{"formula": "(101) face of alpha-cristobalite SiO₂ carrying 4.9 hydroxyls per square nanometre as single silanols", "case": "B atom (bonded to 3 I, and to O of the surface) of intact adsorbed BI3, adsorption density 0.61 nm⁻²", "xc": "PBEsol ΔSCF on r2SCAN+rVV10 geometries", "remark": "its lab check passed, but had no case like this", "EB(B 1s) (adsorbate-free surface E_vac = 0, calibrated to one experimental line) [eV]": 198.21}
{"formula": "SiO2 on Si(001)", "case": "added B atom (bonded to 3 Si at 2.00 to 2.02 Å; 1.0 Å into the Si from the interface) at a Si dangling bond (backed by three Si, a model of the Pb1 centre) with B in place of the Si (charge -1; spin moment 1 μB; 1.0 Å into the Si from the interface) in a stack", "xc": "PBEsol ΔSCF on HSE06 geometries", "remark": "atoms' shifts narrowly missed their lab check; one small model of the interface; the mean of any spin-split line", "B 1s peak position in binding energy (zero at the Si VBM, one-point experimental calibration) [eV]": 187.80}
{"formula": "La₂O₃(0001) (hexagonal phase, clean surface)", "case": "B atom (in B2H6; bonded to 4 H, and to La of the surface) of reacted B2H6 (rearranged), adsorption density 0.83 nm⁻²", "xc": "HSE06 ΔSCF on r2SCAN+rVV10 geometries", "remark": "its lab check passed, but had no case like this; other products may be lower; a little less sure, as it converged slowly", "EB(B 1s) (adsorbate-free surface E_vac = 0, calibrated to one experimental line) [eV]": 192.78}
{"formula": "(0001) face of wurtzite-structure ZnO after hydroxylation, carrying 5.6 OH bridges per nm²", "case": "B atom (in B2H6; bonded to 3 H, and to O of the surface) of reacted B2H6 (rearranged), adsorption density 0.92 nm⁻²", "xc": "HSE06 ΔSCF on r2SCAN+rVV10 geometries", "remark": "its lab check passed, but had no case like this; the slab has an unscreened polarization field; the slab's own field lowers the top's lines by roughly 0.2 eV against the substrate's; other products may be lower", "EB(B 1s) (adsorbate-free surface E_vac = 0, calibrated to one experimental line) [eV]": 193.50}
{"formula": "bare MgO(100) surface", "case": "B atom (in B2H6; bonded to 3 H, and to O and 2 Mg of the surface) of reacted B2H6 (rearranged), adsorption density 0.71 nm⁻²", "xc": "r2SCAN ΔSCF on r2SCAN+rVV10 geometries", "remark": "its lab check passed, but had no case like this; other products may be lower", "EB(B 1s) (adsorbate-free surface E_vac = 0, calibrated to one experimental line) [eV]": 194.96}
{"formula": "fluorinated m-HfO₂(1̄11) slab with 18.3 F atoms per nm² of surface", "case": "B atom (bonded to 3 F, and to F of the surface) of intact adsorbed BF3, adsorption density 0.76 nm⁻²", "xc": "r2SCAN ΔSCF on r2SCAN+rVV10 geometries", "remark": "its lab check passed, but had no case like this; the surface is metastable, as it has a lower form; a bond of the surface opens", "EB(B 1s) (adsorbate-free surface E_vac = 0, calibrated to one experimental line) [eV]": 201.57}
{"formula": "bare TiN(100)", "case": "B atom (in BH2; bonded to 2 H, and to N and Ti of the surface) of the adsorbed product of the step BH3 → BH2* + H*, coverage 0.86 per nm²", "xc": "PBEsol ΔSCF on r2SCAN+rVV10 geometries", "remark": "its lab check passed, but had no case like this; the product may have lower forms", "B 1s core-level binding energy (CLBE, Fermi-level reference, aligned to one measured peak) [eV]": 189.17}
{"formula": "pristine Pd(111)", "case": "B atom (in B2H5; bonded to 3 H and B, and to 2 Pd of the surface; one of 2 alike) of reacted B2H6 (split into B2H5 (on Pd) and H (on Pd)), adsorption density 0.95 nm⁻²", "xc": "r2SCAN ΔSCF on r2SCAN+rVV10 geometries", "remark": "its lab check passed, but had no case like this; other products may be lower", "B 1s core-level binding energy (CLBE, Fermi-level reference, aligned to one measured peak) [eV]": 188.70}